Simulation summary

Formula	Space group	System	Functional	Remark	Result
Sc6Sn2C	P-3m1	-	HSE06	-	density of states within about 0.2 eV of the Fermi level 0.974 states/eV per atom
Ge2TeSe4S2	C2	-	r2SCAN+rVV10	-	density of states within about 0.2 eV of the Fermi level 0.077 states/eV per atom
VPd	Pmma	+0.75% uniaxial strain along [100]	optPBE-vdW	-	density of states within about 0.2 eV of the Fermi level 1.341 states/eV per atom; mean Fermi velocity 2.595 10⁵ m/s; energy relative to the unstrained cell 0.686 meV/atom; uniaxial stress, positive in tension 1.810 GPa
Co2HfSi2	I4/mmm	+3% biaxial strain in the (100) plane	LDA	-	density of states within about 0.2 eV of the Fermi level 0.533 states/eV per atom
RhAu2Zn4	I4/mmm	-	LDA	-	density of states within about 0.2 eV of the Fermi level 0.309 states/eV per atom
Be4ZrTi	Immm	-1% biaxial strain in the (001) plane	PBEsol	-	density of states within about 0.2 eV of the Fermi level 0.529 states/eV per atom; energy relative to the unstrained cell 2.156 meV/atom; mean in-plane stress, positive in tension -2.962 GPa
MnRhPtIn	F-43m	-	WC	-	density of states within about 0.2 eV of the Fermi level 0.585 states/eV per atom; mean Fermi velocity 4.472 10⁵ m/s; spin polarisation near the Fermi level -21.30 %; largest spin moment on one atom 3.821 μB
Zr2CN	I41/amd	-	HISS	-	density of states within about 0.2 eV of the Fermi level 0.184 states/eV per atom
Ni2Al	Cmc21	at 2.5 GPa	HSE06	-	density of states within about 0.2 eV of the Fermi level 0.389 states/eV per atom
Pt2Zn2Ge	P-3m1	-	MS1	doubtful: the cell isn't fully relaxed	density of states within about 0.2 eV of the Fermi level 0.333 states/eV per atom
BaZnIn3	I-4m2	-	HSE06	-	density of states within about 0.2 eV of the Fermi level 0.292 states/eV per atom
BaCuAgSnGe	Imm2	-	PBEsol	-	density of states within about 0.2 eV of the Fermi level 0.369 states/eV per atom